First-principles data

Within rev-vdW-DF2, Ti(NH2)F4 adsorbed on the N/Ti-terminated TiN(100) surface is found to have a minimum adsorbate–surface Ti–N distance of 2.12 Å, a shortest bond between an Ti atom of the adsorbate and an Ti atom of the surface of 3.08 Å, a minimum adsorbate–surface F–Ti distance of 2.04 Å, a minimum adsorbate–surface N–Ti distance of 2.15 Å, a length of the longest Ti-F bond within the adsorbed species of 2.00 Å and a Ti–N bond length in the adsorbate of 2.06 Å.